Simulation summary

Compound, System, Theory, Remark, Result
amorphous indium gallium zinc oxide with an atomic ratio of In:Ga:Zn = 1:4:1, "O atom (bonded to 1 In and 2 Ga; 3.14 Å from the defect) at an O vacancy (charge 0; the missing O was bonded to 2 Ga and 1 Zn; nearest metals Zn at 1.3 Å, Ga at 1.5 Å, Ga at 2.9 Å, Ga at 3.2 Å and Ga at 3.3 Å)", DFT-r2SCAN, "such values missed their lab check; a learned potential made the glass; the sign means little, as η is near 1", nuclear quadrupole coupling constant C_Q of ¹⁷O 3.69 MHz; EFG tensor asymmetry 1
amorphous indium gallium zinc oxide with an atomic ratio of In:Ga:Zn = 1:2:1, "O atom (bonded to 3 In at 2.07 to 2.20 Å), defect-free, melt-quenched sample 5", HSE06 on r2SCAN geometries, such values missed their lab check; a learned potential made the glass, nuclear quadrupole coupling constant C_Q of ¹⁷O 4.79 MHz
amorphous indium gallium zinc oxide with an atomic ratio of In:Ga:Zn = 3:2:1, "O atom (bonded to 2 Ga and 1 Zn; 2.65 Å from the defect) at an O vacancy holding one H (charge -1; as H on metal; the missing O was bonded to 2 In, 1 Ga and 1 Zn; nearest metals Ga at 2.1 Å, In at 2.1 Å, Zn at 2.5 Å, In at 2.5 Å and In at 3.6 Å)", DFT-r2SCAN, "such values missed their lab check; a learned potential made the glass; metals trap two of the electrons, and in HSE06 such forms are almost never as stable as charge +1; includes a lasting rearrangement of the glass", nuclear quadrupole coupling constant C_Q of ¹⁷O 3.29 MHz; EFG tensor asymmetry 0.35
amorphous Ga-Zn oxide (Ga:Zn = 2:1), "O atom (bonded to 2 Ga and 1 Zn; 2.77 Å from the defect) at an O vacancy (charge 0; the missing O was bonded to 2 Ga and 2 Zn; nearest metals Ga at 1.6 Å, Ga at 1.8 Å, Zn at 2.5 Å, Zn at 2.6 Å and Zn at 2.8 Å)", HSE06 on r2SCAN geometries, such values missed their lab check; a learned potential made the glass, nuclear quadrupole coupling constant C_Q of ¹⁷O -4.04 MHz
amorphous indium gallium zinc oxide with an atomic ratio of In:Ga:Zn = 2:1:3, "O atom (bonded to 2 In and 2 Zn at 1.95 to 2.16 Å), defect-free, melt-quenched sample 4", HSE06 on r2SCAN geometries, such values missed their lab check; a learned potential made the glass, nuclear quadrupole coupling constant C_Q of ¹⁷O -2.10 MHz
amorphous In-Zn-O with In:Zn = 5:1, "O atom (bonded to 3 In and 1 Zn; 2.81 Å from the defect) (the higher in coupling of 2 such) at an O vacancy with one H 4.1 Å away (charge +1; as H on metal; the missing O was bonded to 4 In; the metals nearest to the vacant site are In at 2.2 Å, In at 2.3 Å, In at 2.5 Å, In at 2.7 Å and Zn at 2.9 Å)", LAK on r2SCAN geometries, "such values missed their lab check; a learned potential made the glass; the sign means little, as η is near 1", nuclear quadrupole coupling constant C_Q of ¹⁷O -1.44 MHz
amorphous indium gallium zinc oxide with an atomic ratio of In:Ga:Zn = 5:1:6, "O atom (bonded to 2 In, 1 Ga and 1 Zn at 1.82 to 2.25 Å), defect-free, melt-quenched sample 6", DFT-r2SCAN, such values missed their lab check; a learned potential made the glass, nuclear quadrupole coupling constant C_Q of ¹⁷O 3.49 MHz; EFG tensor asymmetry 0.75
amorphous In-Ga-O with In:Ga = 1:2, "O atom (neighbours Ga at 1.84 Å (which has 4 O), Ga at 1.90 Å (4 O), In at 2.11 Å (5 O); 2.45 Å from the defect) at an O vacancy (charge +2; the missing O was bonded to 2 In and 2 Ga; nearest metals Ga at 2.3 Å, In at 2.4 Å, Ga at 2.4 Å, In at 2.4 Å and Ga at 3.3 Å)", HSE06 on r2SCAN geometries, such values missed their lab check; a learned potential made the glass, nuclear quadrupole coupling constant C_Q of ¹⁷O 5.38 MHz; EFG tensor asymmetry 0.76
amorphous Ga-Zn-O with Ga:Zn = 1:1, "O atom (neighbours Ga at 1.91 Å (which has 4 O), Zn at 1.92 Å (4 O), Zn at 1.98 Å (4 O), Zn at 2.17 Å (4 O); 3.84 Å from the defect) at an O vacancy (charge 0; the missing O was bonded to 2 Ga and 1 Zn; nearest metals Ga at 1.5 Å, Ga at 1.7 Å, Ga at 3.5 Å, Ga at 3.6 Å and Zn at 3.6 Å)", HSE06 on r2SCAN geometries, "such values missed their lab check; a learned potential made the glass; includes a lasting rearrangement of the glass; the sign means little, as η is near 1", nuclear quadrupole coupling constant C_Q of ¹⁷O 2.53 MHz; EFG tensor asymmetry 0.99
amorphous In-Ga-O with In:Ga = 1:5, "O atom (bonded to 3 Ga at 1.83 to 1.95 Å), defect-free, melt-quenched sample 3", HSE06 on r2SCAN geometries, such values missed their lab check; a learned potential made the glass, nuclear quadrupole coupling constant C_Q of ¹⁷O 5.69 MHz
amorphous indium gallium zinc oxide with an atomic ratio of In:Ga:Zn = 4:1:1, "O atom (bonded to 1 In, 1 Ga and 1 Zn; 3.87 Å from the defect) at interstitial H (charge -1; as a hydroxyl; nearest metals Zn at 2.4 Å, In at 2.7 Å, In at 3.1 Å, Ga at 3.1 Å and Ga at 3.2 Å)", LAK on r2SCAN geometries, "such values missed their lab check; a learned potential made the glass; it may ionize in a larger cell; metals trap two of the electrons, and in HSE06 such forms are almost never as stable as charge +1; includes a lasting rearrangement of the glass", nuclear quadrupole coupling constant C_Q of ¹⁷O 5.35 MHz
amorphous Ga-Zn-O with Ga:Zn = 1:5, "O atom (bonded to 4 Zn at 1.92 to 2.12 Å), defect-free, melt-quenched sample 5", DFT-r2SCAN, such values missed their lab check; a learned potential made the glass, nuclear quadrupole coupling constant C_Q of ¹⁷O -1.82 MHz; EFG tensor asymmetry 0.56
amorphous In-Ga oxide (In:Ga = 2:1), "O atom (bonded to 2 In and 2 Ga; 3.43 Å from the defect) at interstitial H (charge +1; as a hydroxyl; nearest metals Ga at 2.6 Å, In at 2.7 Å, In at 2.8 Å, In at 2.8 Å and Ga at 3.1 Å)", DFT-r2SCAN, "such values missed their lab check; a learned potential made the glass; the sign means little, as η is near 1", nuclear quadrupole coupling constant C_Q of ¹⁷O 1.57 MHz; EFG tensor asymmetry 0.94
amorphous indium gallium zinc oxide with an atomic ratio of In:Ga:Zn = 3:1:1, "O atom (bonded to 1 In and 2 Ga at 1.86 to 2.15 Å), defect-free, melt-quenched sample 8", HSE06 on r2SCAN geometries, such values missed their lab check; a learned potential made the glass, nuclear quadrupole coupling constant C_Q of ¹⁷O 5.30 MHz
amorphous Ga-Zn-O with Ga:Zn = 5:1, "O atom (bonded to 2 Ga and 1 Zn; 3.83 Å from the defect) at an O vacancy (charge 0; the missing O was bonded to 2 Ga and 1 Zn; nearest metals Zn at 1.6 Å, Ga at 1.7 Å, Ga at 1.7 Å, Ga at 3.2 Å and Ga at 3.7 Å)", HSE06 on r2SCAN geometries, such values missed their lab check; a learned potential made the glass, nuclear quadrupole coupling constant C_Q of ¹⁷O 5.55 MHz
amorphous In-Ga oxide (In:Ga = 1:1), "O atom (bonded to 3 In and 1 Ga; 2.76 Å from the defect) at an O vacancy holding one H (charge -1; as H on metal; the missing O was bonded to 3 In and 1 Ga; nearest metals Ga at 1.7 Å, In at 2.0 Å, In at 2.4 Å, In at 2.7 Å and In at 2.9 Å)", DFT-r2SCAN, "such values missed their lab check; a learned potential made the glass; the structure isn't a minimum in HSE06; it may ionize in a larger cell; metals trap two of the electrons, and in HSE06 such forms are almost never as stable as charge +1", nuclear quadrupole coupling constant C_Q of ¹⁷O 2.87 MHz; EFG tensor asymmetry 0.58